Task: estimate the B1WC result for AuGeAs (space group C2).
Answer: calculated band gap E_g 0.65 eV

Task: estimate the HSEsol result for Hg₂GeTe₄ (space group I-4) (remark: without LO-TO splitting).
Answer: top zone-centre optical mode 244 1/cm

Task: estimate the MS2 result for BaMgGaSn₂ (space group I-4m2).
Answer: average volume per atom 28.3 Å³/atom

Q: What does AM05 give for W₅Mo (space group P4/mmm)?
A: The density of states within about 0.2 eV of the Fermi energy is 0.491 states/eV per atom.